First-principles data

1. SrCa3Mg8 in #156: DFT-PBEsol density of electronic states g(E) within roughly 0.4 eV on either side of the Fermi level 0.697 states/eV per atom
2. ZrTiSi2 in #31, neutral Si self-interstitial, 32-atom cell: DFT (LDA) density of electronic states g(E) within roughly 0.4 eV on either side of the Fermi level 0.437 states/eV per atom
3. Nb2W2Mo in #8, Zr at the Nb position (8-fold site), 25% Zr: TPSS density of electronic states g(E) within roughly 0.4 eV on either side of the Fermi level 0.699 states/eV per atom
4. HfNbCN in #160: DFT-PBE density of electronic states g(E) within roughly 0.4 eV on either side of the Fermi level 0.304 states/eV per atom
5. IrPdSi2 in #31: DFT-PBE density of electronic states g(E) within roughly 0.4 eV on either side of the Fermi level 0.199 states/eV per atom
6. W2Ta2S3Te3Se2 in P3m1, Bi substituting for Ta (6-fold site), 25% Bi: vdW-DF-cx density of electronic states g(E) within roughly 0.4 eV on either side of the Fermi level 0.451 states/eV per atom
7. VTaC2 in #166: DFT-r2SCAN density of electronic states g(E) within roughly 0.4 eV on either side of the Fermi level 0.417 states/eV per atom
8. SrCu4As2 in R-3m, neutral Cu vacancy (next to 4 As and 6 Cu), 28-atom cell: DFT-PBE density of electronic states g(E) within roughly 0.4 eV on either side of the Fermi level 0.240 states/eV per atom
9. SiPb in P63mc, In substituting for Pb, 1 in 18: DFT (LDA) density of electronic states g(E) within roughly 0.4 eV on either side of the Fermi level 0.113 states/eV per atom
10. Fe2Co2PtNi in #99, neutral Ni-site vacancy, 24-atom cell: vdW-DF-C09 density of electronic states g(E) within roughly 0.4 eV on either side of the Fermi level 0.885 states/eV per atom, DOS spin polarization near EF -52.37 %, net spin magnetic moment per cell 39.5 Bohr magnetons, maximum local spin moment 2.884 Bohr magnetons
11. Zr2PtZn in #99: DFT-PBEsol density of electronic states g(E) within roughly 0.4 eV on either side of the Fermi level 0.591 states/eV per atom
12. NbTi3Si4 in #47, under +1% of biaxial strain in the (001) plane (on the ordered crystal's own axes): DFT-PBEsol density of electronic states g(E) within roughly 0.4 eV on either side of the Fermi level 0.610 states/eV per atom